Simulation summary

NaBaAgHfS4 in I-4, tetragonal; GGA-PBEsol; B_0 45 GPa
Y3O4At in P4/mmm, tetragonal; LC-ωPBE; calculated bandgap 8.24 eV
In5AlP5Bi in P3m1, trigonal; GFN1-xTB (tight binding); G_H 21.00 GPa; Young's modulus (Voigt–Reuss–Hill average) 56.38 GPa; elastic stiffness coefficient c11 91.96 GPa; elastic stiffness coefficient c12 44.71 GPa; elastic stiffness coefficient c13 40.42 GPa; elastic stiffness coefficient c33 101.7 GPa
Zn5HgSSe5 in R3, rhombohedral; PET-MAD-S 1.6 (machine-learned potential); G_H 25.31 GPa; Young's modulus (Voigt–Reuss–Hill average) 66.53 GPa; elastic stiffness coefficient c11 95.33 GPa; elastic stiffness coefficient c12 45.02 GPa; elastic stiffness coefficient c13 35.91 GPa; elastic stiffness coefficient c33 113.9 GPa
CsBaTeF in P4/nmm, tetragonal; PET-MAD-S 1.6+D3(BJ) (machine-learned potential); G_H 13.46 GPa; Young's modulus (Voigt–Reuss–Hill average) 34.46 GPa; elastic stiffness coefficient c11 39.67 GPa; elastic stiffness coefficient c12 18.00 GPa; elastic stiffness coefficient c13 17.52 GPa; elastic stiffness coefficient c33 50.34 GPa
CoCu3Al6 in P3m1, trigonal; GGA-PBEsol; B_0 125 GPa
Ba2Au3 in R-3m, rhombohedral; vdW-DF; N(E) within ~0.2 eV of E_F 0.490 states/eV per atom
C9H6FNO3Se in P-1, triclinic; rVV10; E_f -0.17 eV/atom
AlPSnS in P3m1; rev-vdW-DF2; average volume per atom 24.4 Å³ per atom
Ta4Ni3 in P6/mmm, hexagonal; GGA-PBEsol; elastic stiffness coefficient c33 455.3 GPa; elastic stiffness coefficient c44 95.13 GPa; Voigt-Reuss-Hill Poisson ratio ν_VRH 0.269; polycrystalline longitudinal elastic wave velocity v_l 5.164 km s⁻¹; transverse elastic wave velocity in the polycrystal 2.905 km s⁻¹; θ_D from the mean sound velocity 396.0 K
CoNiCu4Al4 in Cm, monoclinic, uniaxial strain ∥ [001]: +1%; GGA-PBEsol; calculated bandgap 0.00 eV
MoCr2Ge in Ama2, orthorhombic, at 6 GPa; r2SCAN meta-GGA; calculated bandgap 0.00 eV
Mg2Ni in Fm-3m, cubic; rVV10; N(E) within ~0.2 eV of E_F 0.396 states/eV per atom; average electron speed at the Fermi level 7.575 10⁵ m/s
MnRhO4 in P21, monoclinic; HSE06+D3(BJ) (remark: doubtful); total magnetic moment per atom 0.33 μB/atom
Ag3AsSe3 in R3c; r2SCAN meta-GGA; CBM effective mass 0.38 m_0
Cd2HgSe2Te in Cm; r2SCAN meta-GGA; average volume per atom 31.1 Å³ per atom
SnZn2SeS2 in C2/m, monoclinic; r2SCAN meta-GGA; hole eff. mass (directional harmonic avg.) 0.620 m_0
Li2HgSiSe4 in I-42m, tetragonal; GGA-PBEsol; total (electronic + ionic) dielectric constant 11.8
In3B3N4P2 in P3m1; rev-vdW-DF2; calculated bandgap 0.00 eV
Al4Ni3Ag in P-4m2, tetragonal, uniaxial strain ∥ [001]: -0.8%; CHGNet 0.3.0 (machine-learned potential); average volume per atom 13.4 Å³ per atom
lead(II) sulfide (PbS) in P63mc, hexagonal, -1% isotropic strain within the (0001) plane; DFT-LDA; calculated bandgap 0.25 eV; vs expt.: unstrained PbS (Fm-3m): band gap = 0.42 eV (300 K)
RuNi5Cu4 in P4/mmm; GGA-PBEsol; E_f 0.06 eV/atom
Np2Pt2In in P4/mbm, tetragonal; GGA-PBEsol (remark: not the ground state); lattice constant a 7.630 angstrom; cell parameter along the c axis 3.653 angstrom; volumetric mass density 15.29 g/cc; mean distance to the closest neighbouring atom 2.845 angstrom
PtPdCu3 in Imm2, orthorhombic, fixed PtPdNi3 cell; GGA-PBEsol; N(E) within ~0.2 eV of E_F 0.546 states/eV per atom